Computed values

a Si dangling bond (backed by two Si and one O) with added H near the interface of HfSiO4 on Si(001), 0.7 Å into the Si from interface 1, the upper (001) face of Si against HfSiO4 by HSE06 (remark: one site in one model; a lower structure may be missing; this method missed its lab check) → Eb (positive if bound) vs. H_i at a depth of 7.9 Å in Si, at EF = Ev(Si) 1.78 eV, energy required to move the bound H to an interstitial site 7.9 Å into the Si when the Fermi level lies at mid-gap of Si 2.71 eV, binding energy Eb vs. H_i located 7.9 Å into the Si (EF at the Si CBM, positive = bound) 2.51 eV
indium substituting for silicon with added hydrogen close to the interface between HfO2 and Si(001), 3.0 Å below the upper HfO2/Si(001) interface (interface 1), in the Si by HSE06 (remark: one site in one model; its depth differs with its charge; not checked against measurements) → Eb (positive if bound) vs. H_i at a depth of 7.9 Å in Si, at EF = Ev(Si) 2.04 eV, energy required to move the bound H to an interstitial site 7.9 Å into the Si when the Fermi level lies at mid-gap of Si 2.18 eV, binding energy Eb vs. H_i located 7.9 Å into the Si (EF at the Si CBM, positive = bound) 1.54 eV